DFT results

According to ωB97M-V/C-PCM//B3LYP-D4, the SiH2(OH)-Ge(GeH3)3 + HO2⁻ reaction in aqueous solution (Si–Ge bond oxidation, SiGe cluster model) (3 additional explicit water molecules, 1 M etchant, stepwise oxidation) (remark: this method missed its lab check; ωB97M-V's barriers for Ge and SiGe are far above those from measured etch rates) has a Gibbs free energy barrier at 25 °C (largest rise from the reactants or any preceding minimum) of 29.1 kJ mol⁻¹ and a decadic logarithm of the Eyring–Polanyi rate per bond in s⁻¹ at 25 °C with etchant at 1 mol dm⁻³ of 7.7.
At the ωB97M-V/C-PCM//B3LYP-D4 level, Ge-Ge bond cleavage by HF in the germanium cluster model Ge(GeH3)3-GeH3 in water (direct mechanism with no adduct intermediate, 3 additional explicit waters, etchant concentration 1 mol/L) (remark: this method missed its lab check; ωB97M-V's barriers for Ge and SiGe are far above those from measured etch rates) shows a Gibbs free energy barrier at 25 °C (largest rise from the reactants or any preceding minimum) of 193.1 kJ mol⁻¹ and a decadic logarithm of the Eyring–Polanyi rate per bond in s⁻¹ at 25 °C with etchant at 1 mol dm⁻³ of -21.0.
According to PBE0-D3(BJ)/SMD//B3LYP-D4, silicon–oxygen bond rupture in a cluster model of P2O5–SiO2 glass, Si(OH)3-OPO(OH)2, on reaction with the HF2⁻ anion in aqueous media (plus 3 explicit H2O, etchant conc. 1 M, proceeding associatively) (remark: this method missed its lab check) has a Gibbs free energy barrier at 25 °C (largest rise from the reactants or any preceding minimum) of 35.9 kJ mol⁻¹ and a decadic logarithm of the Eyring–Polanyi rate per bond in s⁻¹ at 25 °C with etchant at 1 mol dm⁻³ of 6.5.
According to LC-ωPBE-D3(BJ)/SMD//B3LYP-D4, the aqueous cleavage of the Ta-O bond of TaO(OH)2-OTaO(OH)2 (a cluster model of Ta2O5) by F⁻ (3 further explicit waters, etchant at 1 mol/L, an alternative to the lowest path found, a path on which the metal first binds the new group) (remark: this method missed its lab check; the metal has fewer neighbors than in many solids, so may react far more easily than its film; the metal may hold too few waters; ωB97M-V's barriers on metals are below measured ones; forms with a further bridge, which can be much lower, were left out) has a Gibbs free energy barrier at 25 °C (largest rise from the reactants or any preceding minimum) of 54.8 kJ mol⁻¹.
According to PBE0-D3(BJ)/SMD//B3LYP-D4, the breaking of the germanium-germanium bond in Ge(GeH3)F2-GeH3 (a molecular model of germanium) by liquid water (competing associative path, not the lowest found, 3 extra explicit waters, pure water) (remark: this method missed its lab check; ωB97M-V's barriers for Ge and SiGe are far above those from measured etch rates) has a Gibbs free energy barrier at 25 °C (largest rise from the reactants or any preceding minimum) of 146.8 kJ mol⁻¹.
At the PBE0-D3(BJ)/SMD//B3LYP-D4 level, Si–N bond rupture upon H3PO4 attack on the silicon nitride model compound Si(NHSiH3)(NH2)2-NH2 in aqueous media (plus 3 explicit H2O, etchant conc. 1 M, proceeding associatively) (remark: this method missed its lab check; ωB97M-V's Si-N barriers are far below those from measured etch rates) shows a Gibbs free energy barrier at 25 °C (largest rise from the reactants or any preceding minimum) of 41.0 kJ mol⁻¹ and a decadic logarithm of the Eyring–Polanyi rate per bond in s⁻¹ at 25 °C with etchant at 1 mol dm⁻³ of 5.6.
At the r2SCAN-D4/SMD//B3LYP-D4 level, the aqueous cleavage of the Si-O bond of Si(OH)3-OSO2OH (a cluster model of SiO2 in sulfuric acid) by acid hydrolysis with H3O⁺ (plus 3 explicit H2O, etchant conc. 1 M, proceeding associatively) (remark: this method missed its lab check; probably too high, as the hydronium must stay beside the bond) shows a Gibbs free energy barrier at 25 °C (largest rise from the reactants or any preceding minimum) of 28.1 kJ mol⁻¹ and a decadic logarithm of the Eyring–Polanyi rate per bond in s⁻¹ at 25 °C with etchant at 1 mol dm⁻³ of 7.9.
According to PBE0-D3(BJ)/SMD//B3LYP-D4, Ge–H bond scission in GeF3-H by F⁻(aq) (associative pathway, second alternative to the lowest one located, 3 additional explicit waters, etchant concentration 1 mol/L) (remark: this method missed its lab check; rough, as a constrained structure stands in for a saddle; ωB97M-V's barriers for Ge and SiGe are far above those from measured etch rates) has a Gibbs free energy barrier at 25 °C (largest rise from the reactants or any preceding minimum) of 90.4 kJ mol⁻¹.
According to ωB97M-V/C-PCM//B3LYP-D4, the Ge(SiH3)(OH)2-SiH3 + HO2⁻ reaction in aqueous solution (Ge–Si bond oxidation, SiGe cluster model) (1 further explicit water, etchant at 1 mol/L, an alternative to the lowest path found, multistep oxidation) (remark: this method missed its lab check; rough, as a constrained structure stands in for a saddle; with so few waters the separated reactants lie too high, so the etchant seems too reactive; ωB97M-V's barriers for Ge and SiGe are far above those from measured etch rates) has a Gibbs free energy barrier at 25 °C (largest rise from the reactants or any preceding minimum) of 44.2 kJ mol⁻¹.
At the PBE0-D3(BJ)/SMD//B3LYP-D4 level, the aqueous cleavage of the Nb-O bond of NbO(OH)2-ONbO(OH)2 (a cluster model of Nb2O5) by F⁻ (3 further explicit waters, etchant at 1 mol/L, a path on which the metal first binds the new group) (remark: this method missed its lab check; the metal has fewer neighbors than in many solids, so may react far more easily than its film; the metal may hold too few waters; ωB97M-V's barriers on metals are below measured ones; forms with a further bridge, which can be much lower, were left out) shows a Gibbs free energy barrier at 25 °C (largest rise from the reactants or any preceding minimum) of 42.4 kJ mol⁻¹ and a decadic logarithm of the Eyring–Polanyi rate per bond in s⁻¹ at 25 °C with etchant at 1 mol dm⁻³ of 5.4.
According to r2SCAN-D4/SMD//B3LYP-D4, the aqueous oxidation of the Si-Si bond of SiH(OSiH3)(SiH3)-SiH3 (a cluster model of silicon's native oxide) by HO2⁻ (3 additional explicit water molecules, 1 M etchant, stepwise oxidation) (remark: this method missed its lab check) has a Gibbs free energy barrier at 25 °C (largest rise from the reactants or any preceding minimum) of 26.9 kJ mol⁻¹ and a decadic logarithm of the Eyring–Polanyi rate per bond in s⁻¹ at 25 °C with etchant at 1 mol dm⁻³ of 8.1.
At the ωB97M-V/SMD//B3LYP-D4 level, the aqueous cleavage of the Sn-O bond of Sn(CH3)(OH)2-OSn(OH)2CH3 (a cluster model of a tin-oxo resist) by OH⁻ (3 further explicit waters, etchant at 1 mol/L, hydrolysis) (remark: this method missed its lab check; rough, as its top isn't a saddle; the metal has fewer neighbors than in many solids, so may react far more easily than its film; the metal may hold too few waters; ωB97M-V's barriers on metals are below measured ones; forms with a further bridge, which can be much lower, were left out) shows a Gibbs free energy barrier at 25 °C (largest rise from the reactants or any preceding minimum) of 33.6 kJ mol⁻¹ and a decadic logarithm of the Eyring–Polanyi rate per bond in s⁻¹ at 25 °C with etchant at 1 mol dm⁻³ of 6.9.
According to ωB97M-V/SMD//B3LYP-D4, the attack of OH⁻(aq) that breaks the In–O bond of In(OH)2(H2O)-OSi(OH)3 (a cluster representing indium silicate) (with 3 extra water molecules treated explicitly, 1 mol L⁻¹ etchant, via hydrolysis) (remark: this method missed its lab check; the metal has fewer neighbors than in many solids, so may react far more easily than its film; the metal may hold too few waters; ωB97M-V's barriers on metals are below measured ones; forms with a further bridge, which can be much lower, were left out) has a Gibbs free energy barrier at 25 °C (largest rise from the reactants or any preceding minimum) of 24.5 kJ mol⁻¹ and a decadic logarithm of the Eyring–Polanyi rate per bond in s⁻¹ at 25 °C with etchant at 1 mol dm⁻³ of 8.5.
According to LC-ωPBE-D3(BJ)/SMD//B3LYP-D4, Si–Ge bond scission in Si(GeH3)(OH)2-GeH3, a molecular model of SiGe, via acidic hydrolysis with H3O⁺ in water (microsolvated by 3 extra waters, 1 mol/L etchant, associative route, not the most favorable path found) (remark: this method missed its lab check; a structure keeps a stray imaginary mode; probably too high, as the hydronium must stay beside the bond; ωB97M-V's barriers for Ge and SiGe are far above those from measured etch rates) has a Gibbs free energy barrier at 25 °C (largest rise from the reactants or any preceding minimum) of 149.7 kJ mol⁻¹.
At the r2SCAN-D4/SMD//B3LYP-D4 level, SiH2(SiH3)-SiH3 + OH⁻ + N(CH3)4⁺ (aqueous Si–Si cleavage, Si cluster model) (associative route in 1 M pre-associated etchant with 3 extra explicit solvent waters) (remark: this method missed its lab check) shows a Gibbs free energy barrier at 25 °C (largest rise from the reactants or any preceding minimum) of 59.7 kJ mol⁻¹ and a lg(k/s⁻¹) per bond from Eyring theory at 25 °C and c(preassociated etchant) = 1 mol/L of 2.3.
According to ωB97M-V/C-PCM//B3LYP-D4, the aqueous oxidation of the Si-Si bond of Si(OSiH3)(SiH3)2-SiH3 (a cluster model of silicon under its native oxide) by HO2⁻ (3 additional explicit waters, etchant concentration 1 mol L⁻¹, via a stepwise oxidation mechanism, not the lowest route located) (remark: this method missed its lab check) has a Gibbs free energy barrier at 25 °C (largest rise from the reactants or any preceding minimum) of 27.8 kJ mol⁻¹.